Calculated properties

We ran LDA on the defect pyrochlore phase of BaZrO3 (at zero stress) (remark: not checked against measurements; the defect-pyrochlore cell's phonons weren't tested) and found that its energy relative to the perovskite phase is 1485.8 meV per formula unit.
When the defect pyrochlore phase of NaTaO3 (at zero stress) is calculated with LDA (remark: not checked against measurements; the defect-pyrochlore cell's phonons weren't tested), the energy relative to the perovskite phase is 621.1 meV per formula unit.
When ilmenite-type SrGeO3 (stress-free) is calculated with r²SCAN+rVV10 (remark: not checked against measurements; the ilmenite-type cell's phonons weren't tested), the energy relative to the perovskite phase is 505.9 meV per formula unit.
When the defect pyrochlore phase of PbZrO3 (at zero stress) is calculated with HSE06 on r²SCAN+rVV10 geometries (remark: not checked against measurements; the defect-pyrochlore cell's phonons weren't tested), the energy relative to the perovskite phase is 424.8 meV per formula unit.
We ran LDA on the 4-layer hexagonal (4H) form of LaLuO3 (at zero stress) (remark: not checked against measurements; the 4H hexagonal cell is probably only metastable; the 4H hexagonal cell's phonons weren't tested) and found that its energy relative to the perovskite phase is 667.7 meV per formula unit.
We ran r²SCAN+rVV10 on the defect pyrochlore phase of CdSnO3 (at zero stress) (remark: not checked against measurements; the defect-pyrochlore cell's phonons weren't tested) and found that its energy relative to the perovskite phase is 1242.5 meV per formula unit.
When the 4-layer hexagonal (4H) form of YAlO3 (at zero stress) is calculated with LDA (remark: not checked against measurements; the 4H hexagonal cell's phonons weren't tested), the energy relative to the perovskite phase is 605.8 meV per formula unit.
When the defect pyrochlore phase of CaTiO3 (at zero stress) is calculated with r²SCAN+rVV10 (remark: not checked against measurements; the defect-pyrochlore cell's phonons weren't tested), the energy relative to the perovskite phase is 1991.7 meV per formula unit.
We ran LDA on ilmenite-type PrAlO3 (stress-free) (remark: not checked against measurements; the ilmenite-type cell's phonons weren't tested) and found that its energy relative to the perovskite phase is 1573.2 meV per formula unit.
When CdTiO3 crystallizing in the ilmenite structure type (at zero stress) is calculated with LDA (remark: not checked against measurements; the ilmenite-type cell's phonons weren't tested), the energy relative to the perovskite phase is -114.8 meV per formula unit.
We ran r²SCAN+rVV10 on the defect pyrochlore phase of CaGeO3 (at zero stress) (remark: not checked against measurements; the defect-pyrochlore cell's phonons weren't tested) and found that its energy relative to the perovskite phase is 1399.6 meV per formula unit.
When BaCeO3 crystallizing in the ilmenite structure type (at zero stress) is calculated with LDA (remark: not checked against measurements; the ilmenite-type cell's phonons weren't tested), the energy relative to the perovskite phase is 339.1 meV per formula unit.
When RbTaO3 crystallizing in the ilmenite structure type (at zero stress) is calculated with GGA-PBEsol (remark: not checked against measurements; the ilmenite-type cell's phonons weren't tested), the energy relative to the perovskite phase is -58.1 meV per formula unit.
When the 4-layer hexagonal (4H) form of LaInO3 (at zero stress) is calculated with HSE06 on r²SCAN+rVV10 geometries (remark: not checked against measurements; the 4H hexagonal cell is probably only metastable; the 4H hexagonal cell's phonons weren't tested), the energy relative to the perovskite phase is 481.8 meV per formula unit.
When 4H hexagonal NdLuO3 (stress-free) is calculated with HSE06 on r²SCAN+rVV10 geometries (remark: not checked against measurements; the 4H hexagonal cell is probably only metastable; the 4H hexagonal cell is partly reconstructed; the 4H hexagonal cell's phonons weren't tested), the energy relative to the perovskite phase is 514.1 meV per formula unit.
We ran HSE06 on r²SCAN+rVV10 geometries on 4H hexagonal AgTaO3 (stress-free) (remark: not checked against measurements; the 4H hexagonal cell's phonons weren't tested) and found that its energy relative to the perovskite phase is 328.7 meV per formula unit.
When the 4-layer hexagonal (4H) form of LaScO3 (at zero stress) is calculated with GGA-PBEsol (remark: not checked against measurements; the 4H hexagonal cell's phonons weren't tested), the energy relative to the perovskite phase is 562.9 meV per formula unit.
When 4H hexagonal CaHfO3 (stress-free) is calculated with LDA (remark: not checked against measurements; the 4H hexagonal cell's phonons weren't tested), the energy relative to the perovskite phase is 605.1 meV per formula unit.
We ran LDA on the 4-layer hexagonal (4H) form of SrCeO3 (at zero stress) (remark: not checked against measurements; the 4H hexagonal cell is probably only metastable; the 4H hexagonal cell's phonons weren't tested) and found that its energy relative to the perovskite phase is 549.3 meV per formula unit.
When the defect pyrochlore phase of CdZrO3 (at zero stress) is calculated with HSE06 on r²SCAN+rVV10 geometries (remark: not checked against measurements; the defect-pyrochlore cell is probably only metastable; the defect-pyrochlore cell's phonons weren't tested), the energy relative to the perovskite phase is 1813.6 meV per formula unit.
When ilmenite-type SrHfO3 (stress-free) is calculated with LDA (remark: not checked against measurements; the ilmenite-type cell's phonons weren't tested), the energy relative to the perovskite phase is 428.3 meV per formula unit.
When ilmenite-type GdScO3 (stress-free) is calculated with r²SCAN+rVV10 (remark: not checked against measurements; the ilmenite-type cell's phonons weren't tested), the energy relative to the perovskite phase is 404.4 meV per formula unit.
We ran HSE06 on r²SCAN+rVV10 geometries on the 4-layer hexagonal (4H) form of CaSnO3 (at zero stress) (remark: not checked against measurements; the 4H hexagonal cell's phonons weren't tested) and found that its energy relative to the perovskite phase is 383.0 meV per formula unit.
When LaYO3 crystallizing in the ilmenite structure type (at zero stress) is calculated with GGA-PBEsol (remark: not checked against measurements; the ilmenite-type cell's phonons weren't tested), the energy relative to the perovskite phase is 177.5 meV per formula unit.